Calculated properties

monoclinic TaNbAsSb (Pc) | optB88-vdW | calculated E_gap: 0.00 eV
orthorhombic magnesium mercury sulfide MgHgS2 (Pmc21) | evGW@r2SCAN | calculated E_gap: 2.72 eV